Simulation summary

With RPBE, we obtain for titanium aluminum carbide 312 MAX phase (remark: not checked against measurements) a ρ₀λ product along a (constant mean free path approximation) of 14.9 ×10⁻¹⁶ Ω m², a c-axis ρ₀λ figure of merit in the constant-mean-free-path approximation of 64.8 ×10⁻¹⁶ Ω m² and an orientation-averaged ρ₀λ figure of merit in the constant-mean-free-path approximation of 20.1 ×10⁻¹⁶ Ω m².

Calculations on Ni3Te2 [P2_1/m] (r2SCAN-relaxed structure, b < a < c) with GGA-PBEsol yield a product of bulk resistivity and electron mean free path ρ_0λ (constant λ, conductivity averaged over directions) of 15.6 ×10⁻¹⁶ Ω m².

With LAK, we obtain for ScGe2 [Cmcm] (r2SCAN structure, axes c < a < b) a ρ₀λ product along a (constant mean free path approximation) of 12.9 ×10⁻¹⁶ Ω m², a b-axis ρ₀λ figure of merit in the constant-mean-free-path approximation of 19.3 ×10⁻¹⁶ Ω m², a c-axis ρ₀λ figure of merit in the constant-mean-free-path approximation of 9.73 ×10⁻¹⁶ Ω m² and a product of bulk resistivity and electron mean free path ρ_0λ (constant λ, conductivity averaged over directions) of 12.9 ×10⁻¹⁶ Ω m².

With GGA-PBEsol, we obtain for TiZrTe4 [P2/m] (crystal structure from r²SCAN, cell edges b, c, a in order of increasing length) (remark: without dispersion, so weakly bound layers or chains may lie too far apart) a product of bulk resistivity and electron mean free path ρ_0λ (constant λ, conductivity averaged over directions) of 37.7 ×10⁻¹⁶ Ω m².

With r2SCAN meta-GGA, we obtain for Heusler Pd2LiGe (DFT-r2SCAN optimised crystal structure) (remark: the lattice has imaginary phonons at 295 K in one or more functionals) a ρ₀λ figure of merit in the constant-mean-free-path approximation of 7.85 ×10⁻¹⁶ Ω m².

Calculations on Tl2Pt [I4/mcm] (DFT-r2SCAN optimised crystal structure) with LAK yield a ρ₀λ product along a (constant mean free path approximation) of 15.0 ×10⁻¹⁶ Ω m², a c-axis ρ₀λ figure of merit in the constant-mean-free-path approximation of 21.7 ×10⁻¹⁶ Ω m² and a product of bulk resistivity and electron mean free path ρ_0λ (constant λ, conductivity averaged over directions) of 16.7 ×10⁻¹⁶ Ω m².

With LAK, we obtain for CaNiIn2 [Cmcm] (r2SCAN structure, axes a < c < b) a ρ₀λ product along a (constant mean free path approximation) of 14.2 ×10⁻¹⁶ Ω m², a b-axis ρ₀λ figure of merit in the constant-mean-free-path approximation of 21.4 ×10⁻¹⁶ Ω m², a c-axis ρ₀λ figure of merit in the constant-mean-free-path approximation of 11.2 ×10⁻¹⁶ Ω m² and a product of bulk resistivity and electron mean free path ρ_0λ (constant λ, conductivity averaged over directions) of 14.5 ×10⁻¹⁶ Ω m².

Calculations on Sn3Zr5B [P6_3/mcm] (DFT-r2SCAN optimised crystal structure) with r2SCAN with spin–orbit coupling yield a ρ₀λ product along a (constant mean free path approximation) of 46.4 ×10⁻¹⁶ Ω m², a c-axis ρ₀λ figure of merit in the constant-mean-free-path approximation of 12.3 ×10⁻¹⁶ Ω m² and a product of bulk resistivity and electron mean free path ρ_0λ (constant λ, conductivity averaged over directions) of 24.1 ×10⁻¹⁶ Ω m².